First-principles data

glassy InGaZnO4, Ga atom (with a share of the trapped electrons; neighbours O at 1.90, 1.93 and 1.94 Å; nearest metal Zn at 2.49 Å; 3.8 Å from the defect) at an O vacancy (charge 0; the missing O was bonded to 2 Ga and 1 Zn; nearest metals Ga at 2.3 Å, Zn at 2.7 Å, Ga at 3.1 Å, Ga at 3.2 Å and Zn at 3.5 Å)
functional: LAK on r²SCAN geometries
remark: such values missed their lab check; a learned potential made the glass; includes a lasting rearrangement of the glass
C_Q(⁷¹Ga): -25.4 MHz
asymmetry parameter of the nuclear quadrupole interaction: 0.22